With r2SCAN+rVV10, we obtain for a neutral oxygen monovacancy (V(O)) in silver(II) trifluoromethanesulfonate (space group P-1) a change of the net moment by a vacancy of 0.00 μB. With r2SCAN+rVV10, we obtain for MgBe2Te3 (space group Cmc21) a bulk modulus of 52 GPa. With r2SCAN, we obtain for Ca5Ga6O14 (space group Cmc2_1) a volume of 13.6 Å³ per atom. With r2SCAN+rVV10, we obtain for NaGe3SbTe5 (space group Cm) a shear modulus of 20 GPa and a Young's modulus of 50 GPa. With r2SCAN+rVV10, we obtain for B2C6Ca (space group Amm2) a computed band gap of 0.66 eV. Calculations on Y2CuGe3 (space group Fmmm) with r2SCAN yield a density of 6.41 g/cm³, an energy above competing phases of 17 meV/atom, a cohesive energy of 4.70 eV/atom and a states at Fermi level of 0.26 per eV per atom. Calculations on ordered Rb0.5K1.5OsO3 (space group P-3) with r2SCAN yield a net moment of 0.00 μB per atom. With r2SCAN+rVV10, we obtain for the (100) surface of Sm5In2Te2 (space group Cmce) a work function of 3.52 eV. Calculations on As2Bi4S3 (space group P-3m1) with r2SCAN (remark: or more) yield an electron mass in the heaviest direction of 50 mₑ. Calculations on the (210) surface of Ta4ZnB (space group P4/mcc) with PBEsol yield a surface energy of 2.99 J/m². Calculations on the (33-2) surface of BaHg12Cd11O24 (space group C2/m) with r2SCAN yield an ionization potential of 5.18 eV. With r2SCAN, we obtain for carbon at an interstitial site (C(i)) in Al5Co2 (space group P6_3/mmc) a binding energy of one added C atom of -2.20 eV, a volume that one added C atom takes up of 2.7 Å³ and a change of the cell's net moment with one C atom added of 0.00 μB.